DFT results

Sr<sub>2</sub>MnO<sub>3</sub>Cl(100) surface (space group #129), thickness t = 7.7 Å
functional: DFT (PBEsol)
electron affinity: 3.12 eV

Ga2Al2AsSb3 (space group Cm), (010) surface, 4.3 Å film
functional: rMS-RPBEl
electron affinity: 3.54 eV